Computed values

When NiAlTaO6 [P6322] is calculated with r2SCAN+U, the theoretical band-gap energy is 0.90 eV. When Li4AgTiSi2O9 [P4mm] is calculated with DFT-r2SCAN, the mean atomic volume is 10.9 Å^3/atom. We ran DFT-r2SCAN on Sc4CS3 [I4/mmm] and found that its mean atomic volume is 16.6 Å^3/atom. We ran r2SCAN+rVV10 on Bi2Ge2S5 [P-3m1] and found that its mean atomic volume is 23.2 Å^3/atom. When GdTiO3 [Pnma] is calculated with r2SCAN+U, the density ρ is 7.09 g/cm3 and the E_hull (compound itself excluded from the hull) is -60 meV per atom. When Mn3PdSi [P212121] is calculated with DFT-r2SCAN, the net magnetization is 0.00 μB per atom. We ran r2SCAN+rVV10 on ZnNi3S4 [P3m1] and found that its heat of formation is -0.53 eV atom⁻¹. When cubic perovskite SrCoO3 [Pm-3m] is calculated with DFT-r2SCAN, the bulk modulus B is 163 GPa. We ran DFT-r2SCAN on SrMn2PtTe6 [P1] and found that its density ρ is 6.10 g/cm3, its E_hull (compound itself excluded from the hull) is 57 meV per atom, its cohesive energy E_c is 3.48 eV atom⁻¹ and its DOS at the Fermi level is 0.16 per eV per atom. We ran DFT-r2SCAN on PdPt2Au [P2/m] and found that its net magnetization is 0.00 μB per atom. We ran r2SCAN+rVV10 on Ru2SiO7 [P21] and found that its max. atomic moment is 1.07 μ_B and its net magnetization is 0.00 T. When vanadium(III) oxyfluoride (VOF) [P-1] is calculated with r2SCAN+U, the E_hull (compound itself excluded from the hull) is 53 meV per atom. When SrY2Te4 [Cmcm] is calculated with r2SCAN+rVV10, the heat of formation is -1.78 eV atom⁻¹. We ran PBEsol+DMFT at 300 K with a fixed double counting, paramagnetic on SrLaFeTiSiN3 [P4/nmm] (double counting: fixed, bands: pbesol, kelvin: 300) and found that its gap in the paramagnetic DMFT spectral function is 0.0 eV, its DMFT quasiparticle mass enhancement m*/m_b is 3.11, its electronic specific heat coefficient γ per formula unit from dynamical mean-field theory is 17.8 mJ/(mol K²), its DMFT long-time local moment along one axis in the paramagnetic state, maximum over sites is 0.94 μ_B and its largest equal-time local moment along one axis in DMFT is 1.99 μ_B. When Sc4Mg3Ag3 [R-3m] is calculated with DFT-r2SCAN, the density ρ is 4.63 g/cm3, the E_hull (compound itself excluded from the hull) is 19 meV per atom, the cohesive energy E_c is 3.14 eV atom⁻¹ and the DOS at the Fermi level is 0.66 per eV per atom. We ran DFT-r2SCAN on BaNb2Co2As4 [Pmna] (remark: the magnetic order is undecided) and found that its net magnetization is 0.00 μB per atom.